1. hydroxylated m-HfO2(-111) with terminal and bridging OH coverages of 2.3 and 2.3 nm⁻², F atom (bonded to C, and to Hf of the surface) of intact adsorbed CH2F2, at a coverage of 0.76/nm²: r2SCAN on r2SCAN+rVV10 geometries Bader charge of F (ground state) -0.68 e, Bader charge of F (with the core hole, counting its charge) 0.03 e, adsorbate's gain of Bader electrons with the core hole (which overstates the charge transfer) 0.10
2. uncovered (110) face of molybdenum, F atom (bonded to Ti, and to Mo of the surface; one of 3 alike) of intact adsorbed TiF4, at a coverage of 0.89/nm²: r2SCAN on r2SCAN+rVV10 geometries Bader charge of F (ground state) -0.72 e, Bader charge of F (with the core hole, counting its charge) -0.05 e, adsorbate's gain of Bader electrons with the core hole (which overstates the charge transfer) 0.53
3. CaF2 (Fm-3m), Na on Ca's site next to a vacancy of F, charge 0, atom: F with 1 Na at 2.28 Å and 3 Ca at 2.30 Å, 2.3 Å from the defect: r2SCAN meta-GGA Bader charge of F (ground state) -0.84 e, change in the Bader charge of F (from the perfect crystal) 0.01 e
4. (0001)-oriented AlN with three-quarters of a monolayer of fluorine atoms, referenced to the topmost aluminum layer, surface F atom (bonded to Al, and to B of the adsorbate; level with the adsorbate-free surface's top heavy atom) beside intact adsorbed BCl3, at a coverage of 1.00/nm²: r2SCAN on r2SCAN+rVV10 geometries (remark: the slab has an unscreened polarization field; a bond of the surface opens) Bader charge of F (ground state) -0.88 e, Bader charge of F (with the core hole, counting its charge) -0.09 e
5. bare (010) β-Ga2O3, F atom (in F4Mo; bonded to Mo; F-Mo 1.83 Å) of reacted MoF6 (split into F4Mo (on Ga and O) and 2 × F (on Ga)), at a coverage of 0.73/nm²: r2SCAN on r2SCAN+rVV10 geometries (remark: the surface is metastable, as it has a lower form; other products may be lower) Bader charge of F (ground state) -0.53 e
6. bare amorphous Al2O3, F atom (bonded to W, and to Al of the surface; one of 2 alike) of intact adsorbed WF6, coverage 0.90 per nm²: r2SCAN on r2SCAN+rVV10 geometries (remark: one small patch, and a learned potential made the glass; partly dissociated, with a bond stretched by over 18%; at best metastable, as a reacted form is lower) Bader charge of F (ground state) -0.78 e, Bader charge of F (with the core hole, counting its charge) -0.02 e, adsorbate's gain of Bader electrons with the core hole (which overstates the charge transfer) 0.12, range of the initial-state F 1s shifts over the like atoms (highest less lowest) 0.08 eV
7. uncovered (0001) face of ruthenium, F atom (bonded to Ti, and to Ru of the surface; F-Ti 1.93 Å, F-surface Ru 2.19 Å; one of 2 alike) of intact adsorbed TiF4, at a coverage of 0.99/nm²: r2SCAN on r2SCAN+rVV10 geometries Bader charge of F (ground state) -0.69 e, Bader charge of F (with the core hole, counting its charge) -0.03 e, adsorbate's gain of Bader electrons with the core hole (which overstates the charge transfer) 0.51
8. (0001) surface of β-Si3N4 with 6.0 F/nm² and 6.0 NH/nm², surface F atom (bonded to Si, and to Al of the adsorbate; level with the adsorbate-free surface's top heavy atom) beside intact adsorbed AlMe3, at a coverage of 0.67/nm²: r2SCAN on r2SCAN+rVV10 geometries (remark: at best metastable, as a reacted form is lower) Bader charge of F (ground state) -0.91 e, Bader charge of F (with the core hole, counting its charge) -0.10 e
9. hydroxylated monoclinic ZrO2(-111), with 4.5 bridging OH per nm², F atom (bonded to N; one of 3 alike) of intact adsorbed NF3, coverage 0.75 per nm²: r2SCAN on r2SCAN+rVV10 geometries (remark: at best metastable, as a reacted form is lower; less sure, as electrons probably drifted into a level that the hole pulls down) Bader charge of F (with the core hole, counting its charge) 0.19 e, adsorbate's gain of Bader electrons with the core hole (which overstates the charge transfer) 0.34
10. bare NiSi(010), in the setting Pnma, whose b is the shortest axis, F atom (bonded to Ta; F-Ta 1.84 Å) of intact adsorbed TaF5, coverage 0.89 per nm²: r2SCAN on r2SCAN+rVV10 geometries (remark: the thin slab distorts; the surface is metastable, as it has a lower form; partly dissociated, with a bond stretched by over 18%; at best metastable, as a reacted form is lower) Bader charge of F (ground state) -0.62 e, Bader charge of F (with the core hole, counting its charge) 0.03 e, adsorbate's gain of Bader electrons with the core hole (which overstates the charge transfer) 0.67